With r²SCAN+D4, we obtain for (PH3I2)(PI2Cl) (P1) a density of 3.48 g/cm³ and an energy above competing phases of 51 meV/atom.

With r²SCAN, we obtain for CaLu2HfO6 (P2_1) a magnetic moment of 0.0 μB per atom.

Calculations on PbAu2O2 (C2/c) with r²SCAN yield a magnetic moment of 0.0 μB per atom.

With r²SCAN, we obtain for NaH2Cl (P6_3/mmc) a density of 1.69 g/cm³, an energy above competing phases of 65 meV/atom and a cohesive energy of 2.75 eV/atom.

Calculations on Ca2BN2F (R-3m) with r²SCAN yield a magnetic moment of 0.0 μB per atom.

Calculations on BaSr2BN3 (P4mm) with r²SCAN+rVV10 yield a volume of 18 Å³ per atom.

With r²SCAN+U+rVV10, we obtain for cesium sodium iron chloride (R3m) a magnetic moment of 0.0 μB per atom.

With a learned potential, on a structure that the potential relaxed and DFT didn't, we obtain for DyRh4In (F-43m) a volume by a learned potential, on a structure that it relaxed and DFT didn't of 16.73 Å³ per atom, a formation energy by a learned potential, on a structure that it relaxed and DFT didn't of -0.505 eV per atom and an energy above rivals by a learned potential, on a structure that it relaxed and DFT didn't of 54 meV per atom.

Calculations on Cr2ReOsB2 (Fmm2) with r²SCAN yield a computed band gap of 0.0 eV.

Calculations on Na2Sn3Br8 (C2/m) with r²SCAN with spin-orbit coupling yield a valley splitting of the valence edge in r2SCAN of 0.000 meV.

With r²SCAN+rVV10, we obtain for Cs2AgTaS4 (Fddd) an energy given off on taking up O2 of 5.17 eV per molecule and a mass that the first step takes up as O2 of 4.6 %.

With HSE06, we obtain for Na2TiO2S (C2/c) a computed least direct gap of 3.89 eV.

Calculations on Ca2NiTcO6 (P2_1/c) with r²SCAN+U yield a formation energy of -2.3 eV per atom.

With PBE, we obtain for molybdenum diarsenide (C2/m) a formation energy of -0.2 eV per atom.

With PBE, we obtain for BeCdP2Se (P2_1/c) a density of 4.23 g/cm³, an energy above competing phases of 192 meV/atom, a cohesive energy of 3.08 eV/atom and a states at Fermi level of 0.23 per eV per atom.

With r²SCAN+U fit to orders, Monte Carlo, we obtain for CdCl2-type cobalt dichloride (R-3m) a Néel temperature by the fit to orders of 16 K. Experimentally, it has a Néel temperature of 25 K (hexagonal layered).

Calculations on KBe4F9 (P-6c2) with r²SCAN0 yield a formation energy of -3.5 eV per atom.

With r²SCAN+U, we obtain for Ac2MnTcO6 (Fm-3m) a volume of 13 Å³ per atom.

Calculations on HfMnNi2Be2 (Cmmm) with r²SCAN yield a computed band gap of 0.0 eV.

With PBEsol+DMFT at 600 K, paramagnetic, we obtain for Ca2ReTcO6 (P2_1/c) (double counting: following, kelvin: 600) a paramagnet's gap by DMFT of 0.0 eV, a mass enhancement by DMFT of 2.2, an electronic heat capacity coefficient γ by DMFT, per formula unit of 20.5 mJ/(mol K²), a paramagnet's largest lasting local moment along one axis by DMFT of 1.3 μB and a largest instantaneous local moment along one axis by DMFT of 2.07 μB.

With r²SCAN+U, we obtain for NaCa2Fe2O5 (P1) a magnetic moment of 0.0 μB per atom.

With PBE, we obtain for La2Ga2I (P6_3/mmc) a magnetic moment of 0.0 μB per atom.

With r²SCAN, we obtain for Ta3Co2Ni4Ga3 (I4/mmm) (without spin polarization) a shear modulus of 31 GPa and a Young's modulus of 89 GPa.

With r²SCAN, we obtain for Cs2CaFe(CN)6 (Fm-3m) a computed least direct gap of 4.58 eV.